Compound & Symmetry & Case & Theory & Remark & Result \\
\hline
bare GaAs(110) & - & Cl atom (bonded to Zr; one of 2 alike) of intact adsorbed ZrCl4, coverage 0.74 per nm² & r²SCAN+rVV10 & - & bond length d(Cl-Zr) 2.33 Å; perpendicular height above the outermost heavy atom of the adsorbate-free substrate 3.6 Å \\
the reaction AlH3(N(CH3)3)* → AlH2(N(CH3)3)* + H* on Al-terminated Al3Ta(110) precovered with 7.2 CH3 per nm² & - & 1.4 nm² cell & harmonic transition-state theory on rev-vdW-DF2 & this method missed its lab check on clean surfaces' barriers; an adsorbed state may be short-lived; the layer has a lower arrangement that the search missed; only an estimate, as no saddle converged; may be too fast, as any rise to the separated fragments isn't counted & 200 °C forward rate constant, log10(k/s⁻¹) 11.9; 300 °C forward rate constant, log10(k/s⁻¹) 12.1; 400 °C forward rate constant, log10(k/s⁻¹) 12.2 \\
monoclinic HfO2 & P21/c & Y_Hf-H_i complex, net spin moment: 0 μB for charge 0, 1 μB for charge -1 & r2SCAN & one charge is never the lowest (negative U); one charge would lose its carrier to a band; from an extrapolated curve; such barriers missed their lab check, and real ones can be far lower & classical activation energy for electron capture at charge 0, from the CC diagram 0.25 eV; Marcus barrier height for electron trapping at the defect with charge 0 0.27 eV \\
the aqueous cleavage of the Si-H bond of Si(SiH3)3-H (a cluster model of silicon) by F⁻ & - & 4 further explicit waters, etchant at 1 mol/L, associative path & B3LYP-D4/C-PCM & this method missed its lab check & Gibbs energy change at 25 °C on going from the structure at the foot of the ωB97M-V barrier to the one at its top 132.1 kJ/mol \\
a-In–Ga–Zn–O with cation ratio In:Ga:Zn = 1:2:1 & - & O atom (bonded to 3 Ga and 1 Zn at 1.91 to 2.08 Å), quenched sample no. 5, free of defects & r²SCAN with semicore states & such values missed their lab check; a learned potential made the glass & ¹⁷O C_Q -2.12 MHz \\
chlorine interstitial defect in a-Ga-Zn-O, Ga/Zn = 1/2 & - & site average, E_F at the conduction-band edge, referenced to ½Cl2 & HSE06 (relaxed in HSE06) & a learned potential made the glass; not checked against measurements & formation energy of the defect in the -1 charge state -1.62 eV \\
antiparallel bilayer of CdI2-type ZnBr2 on HfSe2 with its upper layer shifted 5/6 of the cell's long diagonal from AbC CbA stacking & - & bottom-up stacking notation with anions in capitals, lattice-matched by strain, the AbC AcB registry lies at 1/3 & r²SCAN+rVV10 & not checked against measurements & energy referenced to the AbC AcB stacking order 41.23 meV per unit cell; interlayer separation measured between the facing planes of atoms 3.568 Å; potential step (top vacuum minus bottom vacuum) 81.6 mV \\
zincite (ZnO) & - & Fe_i, charge state +3, 5 unpaired electrons, free-carrier scattering neglected, defect concentration 1 × 10²⁰ cm⁻³ & r²SCAN + T-matrix and Boltzmann transport & this method missed its lab check on dopants that give free carriers; the defect's scattering is probably a little low; leaves out scattering by the defect's spin or reorientation & mean phonon-defect scattering rate τ⁻¹ at 1.5 THz from the force-constant perturbation V_K alone 57 ns⁻¹; mean phonon-defect scattering rate τ⁻¹ at 2 THz from the force-constant perturbation V_K alone 140 ns⁻¹; mean phonon-defect scattering rate τ⁻¹ at 3 THz from the force-constant perturbation V_K alone 120 ns⁻¹; mean phonon-defect scattering rate τ⁻¹ at 4 THz from the force-constant perturbation V_K alone 150 ns⁻¹ \\
amorphous GaZnO_x (Ga/Zn = 2/1) & - & Ga atom (bonded to 4 O; 3.60 Å from the defect) at an O vacancy holding one H (charge -1; as H on metal; the missing O was bonded to 3 Ga; nearest metals Ga at 1.5 Å, Ga at 1.7 Å, Ga at 2.1 Å, Zn at 3.6 Å and Ga at 3.6 Å) & r2SCAN & such values missed their lab check; a learned potential made the glass; metals trap two of the electrons & NQCC C_Q for Ga-71 -11.7 MHz; electric field gradient asymmetry parameter 0.72 \\
polar Pca2₁ phase of ZrO2 with 3.12 cat.% Al and H on 1.56% of anion sites & - & zero pressure, one Zr31AlO63H SQS & r2SCAN & - & mean static dielectric constant at fixed strain 25.8; κ along the long axis a (static, fixed strain) 21.5; static dielectric tensor component ε_22 at constant strain 27.9; ε_cc(0) at fixed strain, c being the polar axis 28.0 \\
hexagonal TaSi2 & P6222 & Re diffusion by exchange with a vacancy, Ta-substitutional, in a pair with V_Ta, rich limits at Δμ_i = 0 or zero vacancy formation energy, whichever is reached first, without other compounds & r2SCAN & this method missed its lab check; an upper bound; diffusion in real samples may be far faster & E_a for diffusion, equilibrium c_v, Ta-rich 8.99 eV; E_a for diffusion, equilibrium c_v, Si-rich 7.61 eV \\
amorphous GaZnO_x (Ga/Zn = 1/1) & - & Ga atom (neighbours O at 1.82, 1.82, 1.86 and 1.91 Å; nearest metal Ga at 2.99 Å; 4.97 Å from the defect) at an O vacancy holding one H (charge 0; as H on metal; the missing O was bonded to 1 Ga and 2 Zn; nearest metals Zn at 1.6 Å, Ga at 1.9 Å, Zn at 1.9 Å, Ga at 3.3 Å and Ga at 3.4 Å) & r2SCAN & a learned potential made the glass; this form is never the stable one in HSE06 & N_s↑ − N_s↓ in the atom's PAW sphere 0.006 electrons; p component of the local spin magnetization in the PAW sphere 0.007 electrons; d-orbital spin population in the atom's PAW sphere 0.002 electrons \\